| Crystal | Symmetry | System | Method | Static permittivity |
|---|---|---|---|---|
| CuLa2LiO2S2 | #115 | (100) biaxial strain, ε = -0.8% | PBEsol | 18.5 |